Simulation summary

formula; symmetry; functional; result
Pt3Cu5; C2/m; DFT-r2SCAN; "mean Bader basin volume V_Bader of Pt 17.1 Å3; mean Bader basin volume V_Bader of Cu 10.6 Å3"
tetragonal InPd5As; P4/mmm; DFT-r2SCAN; incompressibility 161 GPa
Mo2AlC MAX phase; P63/mmc; DFT-r2SCAN; "unscreened intraband plasma energy 4.97 eV; lowest bare plasma energy over all polarisations 3.22 eV; lowest volume plasmon energy Ep 23.12 eV; Q_LSP (−ε′/ε″) at 633 nm 0.09; solar energy absorption of an opaque layer 45 %; luminous transmittance T_lum for a 10 nm thin film 39 %"
rhombohedral Al3Au4Zr; R-3m; DFT-r2SCAN; "Drude plasma frequency 4.66 eV; vF,rms 6.75 ×10⁵ m/s; ρλ 17.9 ×10⁻¹⁶ Ω m²; minimum plasma energy ħω_p 3.84 eV; maximum plasma frequency 5.02 eV; resistivity × MFP along the best axis 16.1 ×10⁻¹⁶ Ω m²"